Simulation summary

LDA+U gives Cu2SnSiCl12 (space group P-1) a max. atomic spin moment m_s of 0.488 Bohr magnetons.